Simulation summary

Formula, Symmetry, Functional, Mean distance from I to its 2 nearest neighbours [Å], Mean distance from Cl to its 2 nearest neighbours [Å]
Sc2Br4ICl, Cm, HSE06+D3, 2.867, 2.503